Q: What does ωB97X-D3(BJ) give for gaseous APTES (name: (3-aminopropyl)triethoxysilane)?
A: The C-Si bond length is 1.853 Å, the Si-O bond length is 1.637 Å and the C-O bond length is 1.426 Å.